Computed values

Crystal; Space group; Functional; Result
B2C2Mg; Pnnm; r2SCAN; "hole mass (along c) 0.66 m_e; hole mass (along a) 0.69 m_e; hole mass (along b) 2.3 m_e"
CaHgI4; P2/m; r2SCAN+rVV10; "hole mass (along b) 0.61 m_e; hole mass (at 22° from the normal to the bc plane) 2.1 m_e; hole mass (at 20° from [10−1]) 3.4 m_e"
Ag2Cs3F9Na; P-3m1; r2SCAN; "hole mass (in the ab plane) 4.1 m_e; hole mass (along c) 32 m_e"
C18H14O; P21; r2SCAN+rVV10; "hole mass (along b) 0.72 m_e; hole mass (along a) 1.3 m_e"
Cl11KTi4; P1; r2SCAN+U; hole mass (along a) 1.0 m_e
KLi3O4Pb; P-1; r2SCAN; "hole mass (at 7° from [110]) 2.3 m_e; hole mass (at 16° from [01−1]) 12 m_e; hole mass (at 19° from [1−1−1]) 18 m_e"
C14H28Li4O20; P-1; r2SCAN+rVV10; "hole mass (at 3° from a) 6.5 m_e; hole mass (at 9° from c) 11 m_e"
Mg3O11Ta6; P-3m1; r2SCAN; "hole mass (in the ab plane) 1.8 m_e; hole mass (along c) 3.6 m_e"
Br6CsHRu; P-1; r2SCAN+rVV10; "hole mass (at 17° from the normal to the ac plane) 3.5 m_e; hole mass (at 15° from [11−1]) 8.4 m_e; hole mass (at 15° from [101]) 27 m_e"
Cl6YYb; C2; r2SCAN+rVV10; "hole mass (along b) 6.0 m_e; hole mass (at 7° from a) 7.2 m_e; hole mass (at 7° from the normal to the ab plane) 25 m_e"
CaO5TeZn; C2/c; r2SCAN; "hole mass (along b) 2.0 m_e; hole mass (at 3° from [101]) 2.5 m_e; hole mass (at 10° from [10−1]) 4.5 m_e"
Fe2MgO6Y; P1; r2SCAN+U; "hole mass (at 11° from the normal to the ac plane) 1.2 m_e; hole mass (at 11° from a) 1.3 m_e"